HSE06 with spin–orbit coupling gives electrons in Li2Se3Sn [#9] a Seebeck coefficient at 600 K (doping 1e+18 per cm³) of -473 μV/K, a Seebeck coefficient at 600 K (doping 1e+19 per cm³) of -282 μV/K, a Seebeck coefficient at 600 K (doping 1e+20 per cm³) of -136 μV/K and a Seebeck coefficient at 600 K (doping 1e+21 per cm³) of -71 μV/K.